First-principles data

When tetragonal PtV [P4/mmm] (+4.5% biaxial strain in the (100) plane, other dimensions held) is calculated with DFT-LDA, the D(E) averaged from about 0.2 eV below to about 0.2 eV above EF is 0.804 states/eV per atom, the ⟨vF⟩ is 4.185 10⁵ m/s, the ΔE vs. the undeformed cell is 106.9 meV atom⁻¹ and the mean biaxial stress (tension positive) is 25.25 GPa.
We ran rVV10 on orthorhombic MoZrS₄ [Pmmn] (+2.4% uniaxial strain along [100]) and found that its cell volume per atom is 21 Å^3/atom.